DFT results

* cubic MnTiF6 (#225), uniaxial strain ε = +1% along [111]: DFT (r2SCAN) lowest Γ-point phonon frequency excluding acoustic modes (imaginary reported as negative) -36.87 1/cm
* tetragonal Ti2PdNi3Al2 (#115), +1.5% [001]/[100] shear strain: PET-OMat-S (machine-learned potential) lowest Γ-point phonon frequency excluding acoustic modes (imaginary reported as negative) 60.32 1/cm
* orthorhombic Zr2MnCo6Sn3 (#71): DFT (PBEsol) lowest Γ-point phonon frequency excluding acoustic modes (imaginary reported as negative) 99.12 1/cm
* monoclinic ordered Mg0.6Zn0.4O (#12), (010) biaxial strain, ε = -0.75%: hybrid DFT (HSE06) lowest Γ-point phonon frequency excluding acoustic modes (imaginary reported as negative) 142.6 1/cm
* tetragonal Ga6AlAs7 (#119): DFT (PBEsol) lowest Γ-point phonon frequency excluding acoustic modes (imaginary reported as negative) 46.63 1/cm, average lattice thermal conductivity at 300 K 26.56 W/(m K), κph(300 K) perpendicular to the c axis 30.47 W/(m K), directionally averaged lattice thermal conductivity at 300 K without isotope scattering 26.94 W/(m K)
* In3Ga4P6As (R3m), -3% biaxial strain in the (0001) plane: MACE-MPA-0+D3(BJ) (machine-learned potential) lowest Γ-point phonon frequency excluding acoustic modes (imaginary reported as negative) 31.16 1/cm
* trigonal MgPd3Co2 (#164): DFT (r2SCAN) lowest Γ-point phonon frequency excluding acoustic modes (imaginary reported as negative) 74.25 1/cm
* tetragonal Cs2ZnF5 (#123), under biaxial strain of +2% in the (001) plane, other dimensions fixed: DFT (r2SCAN) lowest Γ-point phonon frequency excluding acoustic modes (imaginary reported as negative) 51.89 1/cm